Simulation summary

Task: estimate the r2SCAN with HSE06 band edges result for the point defect $\mathrm{Pb_{In}}$ in Al$_7$InN$_8$ (space group #8) (alloy with an ordered atomic arrangement) (remark: this method missed its lab check).
Answer: highest stable charge 1 e and lowest stable charge -1 e

Task: estimate the HSE06 hybrid DFT result for C on Ga's site in wurtzite GaN (space group P63mc) (remark: this method missed its lab check).
Answer: highest stable charge 1 e and lowest stable charge 0.00 e

Q: What does HSE06 hybrid DFT give for Se-substitutional Ga in freestanding ML GaSe?
A: The highest stable charge is 1 e and the lowest stable charge is -1 e.

Q: What does DD-RSH-CAM give for the point defect $\mathrm{Co_{i}}$ in 2H-MoS$_2$ (space group #194) (remark: a lower state may be missing; this method missed its lab check)?
A: The highest stable charge is 2 e and the lowest stable charge is -1 e.

Task: estimate the HSE06 hybrid DFT result for the point defect $\mathrm{Ni_{Ba}}$ in tetragonal perovskite TiBaO$_3$ (remark: the perfect host is probably unstable at 0 K; this method missed its lab check).
Answer: highest stable charge 1 e and lowest stable charge -1 e

Task: estimate the r2SCAN with HSE06 band edges result for the point defect $\mathrm{W_{C}}$ in 4H-SiC (at the 2b Wyckoff position with 4 Si nearest neighbours, average distance 1.88 Å).
Answer: highest stable charge 3 e and lowest stable charge -1 e

Task: estimate the r2SCAN+rVV10 with HSE06 band edges result for the point defect $\mathrm{H_{Se}}$ in alpha-GeSe (space group #62) (remark: this method missed its lab check).
Answer: highest stable charge 1 e and lowest stable charge -1 e

Task: estimate the r2SCAN with HSE06 band edges result for the point defect $\mathrm{Na_{Hf}}$ in o-HfO$_2$ (space group #29) (remark: a further charge may be stable).
Answer: highest stable charge 0.00 e and lowest stable charge -3 e

Task: estimate the r2SCAN with HSE06 band edges result for interstitial Ru in zinc-blende AlP (space group F-43m) (remark: a lower state may be missing; a further charge may be stable).
Answer: highest stable charge 2 e

Task: estimate the DD-RSH-CAM result for the point defect $\mathrm{S_{N}}$ in h-BN (remark: this method missed its lab check).
Answer: highest stable charge 1 e and lowest stable charge -1 e

Q: What does HSE06 hybrid DFT give for the point defect $\mathrm{Si_{Se}}$ in GeAsSe (space group #52) (remark: a further charge may be stable)?
A: The highest stable charge is 2 e and the lowest stable charge is -2 e.

Q: What does r2SCAN with HSE06 band edges give for Sr on Ga's site in beta-Ga2O3 (space group C2/m) (on the 4i site with 6 O neighbours at a mean 2.00 Å) (remark: a further charge may be stable; this method missed its lab check)?
A: The highest stable charge is 0.00 e and the lowest stable charge is -1 e.